DFT results

1. CrV(PO₄)₂ in P1, no. 1: r2SCAN+U shortest P–O distance 1.49 Å, shortest V–O distance 1.91 Å, shortest Cr–O distance 1.92 Å
2. intermetallic LaZn₁₃ in Fm3̄c, no. 226: r2SCAN V_zz(La) 0.00 ×10²¹ V/m²